Simulation summary

amorphous In-Ga-Zn oxide (In:Ga:Zn = 2:1:3), Zn atom (bonded to 4 O; to 5 O without the defect; 3.41 Å from the defect) at an O vacancy (charge +2; the missing O was bonded to 2 Ga and 1 Zn; nearest metals Ga at 1.4 Å, Zn at 2.2 Å, Ga at 2.5 Å, Zn at 2.7 Å and Zn at 2.8 Å) / LAK on r2SCAN geometries (remark: such values missed their lab check; a learned potential made the glass; includes a lasting rearrangement of the glass) / quadrupole coupling C_Q of ⁶⁷Zn 28.9 MHz